According to RPBE on PBEsol geometries, Pd solute substituting for Ag at the edge dislocation with Burgers vector 1/2⟨110⟩ in cubic Ag (space group Fm-3m, cubic) (slip vector 1/2⟨110⟩ on (111), line sense along ⟨112⟩, one defect per 9.9 Å of dislocation length) (remark: the same calculation in r2SCAN missed its lab check) has a segregation energy to the dislocation, sign chosen so that positive means attraction of 0.03 eV.
According to r²SCAN, interstitial C at the 90° Shockley partial in Ge (space group Fd-3m) (Burgers vector 1/6⟨112⟩, line along ⟨110⟩, glide plane (111), core structure: glide set, with the double-period reconstruction, one defect per 16.1 Å of line) (remark: this method missed its lab check in Si; the core shifts or is rebuilt, so it depends on the defects' spacing) has a segregation energy to the dislocation with E_F at VBM + 0.02 eV, sign chosen so that positive means attraction of 1.90 eV and a segregation energy to the dislocation with E_F at VBM + 0.24 eV, sign chosen so that positive means attraction of 2.05 eV.
At the r²SCAN on PBEsol geometries level, Nb-site Mo impurity at the screw dislocation (b = 1/2⟨111⟩) in cubic Nb (space group Im-3m, cubic) (b = 1/2⟨111⟩, line direction ⟨111⟩, defect spacing of 8.5 Å along the line) (remark: this method missed its lab check in other metals; only the best place tried, as it's hardly bound or is repelled) shows a segregation energy to the dislocation, sign chosen so that positive means attraction of -0.01 eV.
At the dielectric-dependent r²SCAN hybrid on r²SCAN geometries level, magnesium on the zinc site at the undissociated screw dislocation in cubic SZn (space group F-43m, cubic) (Burgers vector 1/2⟨110⟩, line along ⟨110⟩, core structure: shuffle set, in the middle of a six-membered ring, one defect per 15.2 Å of line) (remark: the same calculation in r2SCAN missed its lab check in Si) shows a defect–dislocation interaction energy at defect charge q = 0, with attraction counted as positive of 0.31 eV.